{"formula": "monoclinic Al2B4N5As", "sg": "Cm, #8", "case": "neutral vacancy on the N sublattice (site 1 of 5), supercell size: 24 atoms, reference: pure elements", "xc": "OFR2", "remark": "doubtful: it includes the strain energy of another functional's geometry", "formation energy [eV]": 3.78}
{"formula": "tetragonal Co4Ni5", "sg": "I4/mmm, #139", "case": "(0 0 1) facet, d_slab = 6.9 Å", "xc": "HSE", "remark": "doubtful: the run may have ended in a false, metastable or unconverged electronic or spin state", "density of states within about 0.2 eV of the Fermi level [states/eV per atom]": 0.228, "spin polarisation near the Fermi level [%]": 15.82, "largest spin moment on one atom [μB]": 2.306}
{"formula": "Cu2CdGeSTe3", "sg": "Cm", "case": "(010) surface, 12.7 Å film", "xc": "GGA-PBEsol", "ionization potential [eV]": 4.95}
{"formula": "trigonal Ca2NiC2", "sg": "P-3m1, #164", "xc": "HSE", "calculated band gap [eV]": 0.00}